{"compound": "LaAlTe2", "space_group": "Pm", "system": "uniaxial ε_[001] = -3.6%, ε⊥ = 0", "method": "DFT (LDA)", "energy relative to the unstrained cell [meV/atom]": 15.21, "uniaxial stress, positive in tension [GPa]": -5.082}
{"compound": "Zn4SeS2Te", "space_group": "Cm", "system": "+3.6% uniaxial strain along [100], other dimensions held", "method": "PET-OMat-S (machine-learned potential)", "energy relative to the unstrained cell [meV/atom]": 8.611, "uniaxial stress, positive in tension [GPa]": 3.210}
{"compound": "Cs2H2FCl3", "space_group": "Fmm2", "system": "-2.4% uniaxial strain along [100]", "method": "DFT (PBEsol)", "energy relative to the unstrained cell [meV/atom]": 0.705, "uniaxial stress, positive in tension [GPa]": -0.344}
{"compound": "CsRbTe2", "space_group": "Pmc21", "system": "-1% biaxial strain in the (001) plane", "method": "DFT (r2SCAN)", "energy relative to the unstrained cell [meV/atom]": 0.636, "mean in-plane stress, positive in tension [GPa]": -0.240}